First-principles data

r²SCAN+rVV10 gives a 2-atom W cluster on bare GaN(10-10) (lowest form found, unreacted with the surface) (remark: this method missed its lab check; rests on an intact structure that is metastable against reacting with the surface) a binding energy per atom against isolated adatoms (positive if bound) of 0.76 eV, an energy to detach one atom as an isolated adatom of 1.52 eV, an energy per atom relative to the bulk metal of 3.40 eV and a binding energy per atom against free atoms (positive if bound) of 4.96 eV.